DFT results

crystal	symmetry	case	method	remark	result
In₃Se(112̄0) surface	No. 166	7.8 Å thin film	GGA-PBEsol	-	mean nearest-neighbour distance 2.861 Å; vertical distance between the film's topmost and bottommost nuclei 6.175 Å; shortest nearest-neighbor distance 2.740 Å
CoMo₂B₂(100) surface	No. 71	11.0 Å thin film	r2SCAN+rVV10	-	density of states within about 0.2 eV of the Fermi energy 0.671 states/eV per atom
Cd₂MgO₃(010) surface	No. 9	10.4 Å thin film	GGA-PBEsol	-	ionisation energy 5.66 eV
La5GaSe4	I4/m	(100) surface, 9.6 Å film	r2SCAN+D4	-	WF 2.50 eV
Ru₃Ti₂Y(110) surface	No. 123	6.6 Å thin film	BLYP	doubtful	density of states within about 0.2 eV of the Fermi energy 1.050 states/eV per atom
Rb2NaTlF6	Fm-3m	In substituting for Tl, 1 in 4	HSE12s	-	calculated width of the largest electronic gap close to E_F 6.434 eV; calculated energy separation between the highest filled and lowest empty states 6.434 eV
Fe₃Zr₂Si(101̄0) surface	No. 194	12.8 Å thin film	HSE06	-	density of states within about 0.2 eV of the Fermi energy 0.327 states/eV per atom; spin polarization around the Fermi energy -9.81 %; largest atomic spin magnetic moment 3.236 Bohr magnetons
AgAuZr₆	No. 200	Ni atom occupying an Ag lattice site, 1 in every 4 substituted	GGA-PBEsol	-	ΔE_sub -0.04 eV
Mg5STe4	I-4m2	-	GGA-PBEsol	-	Debye temperature Θ_D from the average sound velocity 197.1 K
Ta5Nb5C2N3	P3m1	W substituting for Ta (site 1 of 5), 6.67% W	r²SCAN	-	lattice parameter a 3.113 Å; unit cell dimension c 24.38 Å; mean dopant–neighbour distance over the 3 closest atoms 2.143 Å; ΔV_atom/V_atom -0.377 %
Zr2IrP	P21/m	(001) surface, 14.1 Å film	r2SCAN+SOC	-	WF 2.29 eV
HBiSe2O6	Cmc21	sheet, 1 layer	PBEsol+D3(BJ)	doubtful	ionisation energy 6.32 eV
GaPt₄Si	No. 123	Ge atom occupying a Ga lattice site, 1 in every 4 substituted	HSE06	-	ΔE_sub 0.54 eV
In2B25P27	Imm2	close pair	SevenNet-0 (machine-learned potential)	-	pair interaction energy E_int (negative values indicate attraction) 0.130 eV
VHf₂N₃(101̄0) surface	No. 164	10.8 Å thin film	r²SCAN	doubtful	mean nearest-neighbour distance 2.068 Å; vertical distance between the film's topmost and bottommost nuclei 9.772 Å; shortest nearest-neighbor distance 1.855 Å
GaBP₂	No. 6	neutral Ga on the B site (site 1 of 3), vs. pure elements, 24 atoms/cell	HSE06	doubtful: it includes the strain energy of another functional's geometry	formation energy E_f -0.70 eV